First-principles data

Na2CeCu2Se4 (C2/m); r²SCAN with spin–orbit coupling; spin-splitting energy ΔE (VB) 0.00 meV; valence-band spin-splitting coefficient α 0.00 eV Å; spin-splitting energy ΔE (CB) 0.00 meV; conduction-band spin-splitting coefficient α 0.00 eV Å
K2SnAs2O6 (P-3m1); r²SCAN with spin–orbit coupling; spin-splitting energy ΔE (VB) 0.00 meV; valence-band spin-splitting coefficient α 0.00 eV Å; spin-splitting energy ΔE (CB) 0.00 meV; conduction-band spin-splitting coefficient α 0.00 eV Å
CsTl2AcBr6 (R3); r²SCAN with spin–orbit coupling; spin-splitting energy ΔE (VB) 5 meV; valence-band spin-splitting coefficient α 0.13 eV Å; spin-splitting energy ΔE (CB) 280 meV; conduction-band spin-splitting coefficient α 1.1 eV Å
ordered Rb0.25Li0.75ZnF3 (Im-3); r²SCAN with spin–orbit coupling; spin-splitting energy ΔE (VB) 0.00 meV; valence-band spin-splitting coefficient α 0.00 eV Å; spin-splitting energy ΔE (CB) 0.00 meV; conduction-band spin-splitting coefficient α 0.00 eV Å